formula  case  functional  remark  log10 of the ratio of the uptake rate on Cu(111) to that on SiOCH at 150 °C  log10 of the ratio of the uptake rate on Cu(111) to that on SiOCH at 250 °C  log10 of the ratio of the uptake rate on Cu(111) to that on SiOCH at 350 °C
bare Cu(111) versus methylated amorphous SiO2 (a model of SiOCH), with 2.8 Si-CH3 and 1.4 OH per nm²  initial uptake of bis(cyclopentadienyl)ruthenium after the inhibitor bis(dimethylamino)dimethylsilane (100 Pa; a layer with a one-molecule gap in each cell wherever it stays, which leaves SiOCH with none), precursor at 10 Pa  transition-state theory on optB88-vdW//r2SCAN+rVV10 (no better than guessing on published processes)  r2SCAN+rVV10 missed its lab check on sticking probabilities; first steps on ideal surfaces, not a film's selectivity; one patch of a glass that a learned potential made; the slab may have a lower form; this approach missed its lab check on selectivity; uptake on Cu(111) may be too high; uptake on SiOCH may be too low  11.2  8.3  6.5